First-principles data

Formula & Space group & Method & Result \\
\hline
Ag3Ga3SiSe8 & P-4, #81 & r2SCAN+rVV10 & elastic stiffness C11 69.9 GPa; elastic stiffness C12 38.2 GPa; elastic stiffness C13 44.2 GPa; elastic stiffness C33 59.1 GPa; elastic stiffness C44 20.1 GPa; elastic stiffness C66 22.8 GPa \\
Pb2Zn3(PO4)2(TeO3)2 & P21/c & r2SCAN & elastic stiffness C46 1.0 GPa \\